First-principles data

At the PBE level, Ba₂BiPbO₆ (C2/m) shows an atomic volume of 17 A^3/atom.